DFT results

Within SevenNet-l3i5 (machine-learned potential), a neutral Ni vacancy in Co5Cu2Ni (Pmm2, #25) (32-atom supercell, elemental reference states) is found to have a defect formation enthalpy ΔH_f of 1.3 eV. Neutral Ti on the W site (site 2 of 2) in C5Si2TiW2 (R3m, #160) (40-atom supercell, elemental reference states) was studied in PET-MAD-S 1.6 (machine-learned potential), where its defect formation enthalpy ΔH_f equals -1.8 eV. Neutral Zr on the Ga site in C2GaZr4 (Cmcm, #63) (42-atom supercell, elemental reference states) was studied in DFT-PBEsol, where its defect formation enthalpy ΔH_f equals 3.1 eV. Within DFT-r2SCAN, a neutral P vacancy (next to 1 Al and 3 Ga) in Al2Ga2NP3 (R3m, #160) (32-atom supercell, elemental reference states) is found to have a defect formation enthalpy ΔH_f of 3.4 eV.